Computed values

crystal & system & functional & result \\
\hline
the product complex of the gas-phase abstraction Nb(CH3)3Cl2 + H → Nb(CH3)3Cl + HCl & doublet & ωB97X-D3(BJ) & Nb–Cl distance (bond broken in the reaction) 2.78 Å; Nb–Cl Mayer BO (bond cleaved in the reaction) 0.30; H–Cl distance (bond formed in the reaction) 1.28 Å; Mayer bond order of the H–Cl bond formed in the reaction 0.95 \\
NbCl5 + SiH3 → NbCl4 + SiH3Cl (abstraction, gas phase) & - & ωB97X-D3(BJ) & R_Nb–Cl (reacting bond in reactant 1) 2.30 Å; Nb–Cl Mayer bond order in the first reactant (reacting bond) 1.13; net charge on the Nb atom in reactant 1 by Hirshfeld partitioning 0.74 e \\
intermediate in the gas-phase ligand-exchange reaction NbCl5 + AlH(CH3)2 → NbHCl4 + Al(CH3)2Cl & in the singlet state, with the new bonds and those yet to be cleaved & ωB97X-D3(BJ) & Nb–Cl distance (bond broken in the reaction) 2.58 Å; Nb–Cl Mayer BO (bond cleaved in the reaction) 0.56; Al–H distance (bond broken in the reaction) 1.75 Å; Al–H Mayer BO (bond cleaved in the reaction) 0.31; Nb–H distance (bond formed in the reaction) 1.84 Å; Mayer bond order of the Nb–H bond formed in the reaction 0.59 \\
NbHCl4···AlH2Cl product complex formed by gas-phase ligand exchange between NbCl5 and AlH3 & singlet state & ωB97X-D3(BJ) & Nb–Cl distance (bond broken in the reaction) 4.35 Å; Nb–Cl Mayer BO (bond cleaved in the reaction) 0.00; Al–H distance (bond broken in the reaction) 2.68 Å; Al–H Mayer BO (bond cleaved in the reaction) 0.00; Nb–H distance (bond formed in the reaction) 1.71 Å; Mayer bond order of the Nb–H bond formed in the reaction 0.92 \\
gaseous NbCl3⁺ & doublet, cation of: niobium trichloride & ωB97X-D3(BJ) & distance from the niobium centre to a ligand chlorine atom 2.190 Å; θ(Cl–Nb–Cl) 118 degrees \\
the gas-phase ligand exchange NbCl5 + AlH(CH3)2 → NbHCl4 + Al(CH3)2Cl & - & ωB97X-D3(BJ) & R_Nb–Cl (reacting bond in reactant 1) 2.30 Å; Nb–Cl Mayer bond order in the first reactant (reacting bond) 1.13; net charge on the Nb atom in reactant 1 by Hirshfeld partitioning 0.74 e; reacting Al-H bond distance in reactant 2 1.59 Å; BO_Mayer(Al–H) of the reacting bond in reactant 2 0.94; Al Hirshfeld charge (reactant 2) 0.55 e \\
insertion reaction Nb(CH3)3Cl2 + SiH2 → Nb(SiH2Cl)(CH3)3Cl in the gas phase & - & ωB97X-D3(BJ) & R_Nb–Cl (reacting bond in reactant 1) 2.32 Å; Nb–Cl Mayer bond order in the first reactant (reacting bond) 1.15; net charge on the Nb atom in reactant 1 by Hirshfeld partitioning 0.79 e \\
the gas-phase protolysis NbCl5 + (CH3)2NNH2 → Nb(CH3N(CH3)NH)Cl4 + HCl & - & ωB97X-D3(BJ) & R_Nb–Cl (reacting bond in reactant 1) 2.30 Å; Nb–Cl Mayer bond order in the first reactant (reacting bond) 1.13; net charge on the Nb atom in reactant 1 by Hirshfeld partitioning 0.74 e; reacting H-N bond distance in reactant 2 1.01 Å; BO_Mayer(H–N) of the reacting bond in reactant 2 0.99 \\